Computed values

orthorhombic Y<sub>2</sub>Pd<sub>3</sub> [Immm, no. 71] | r²SCAN | ⟨V<sub>Bader</sub>⟩(Y): 15.3 Å³ | ⟨V<sub>Bader</sub>⟩(Pd): 24.1 Å³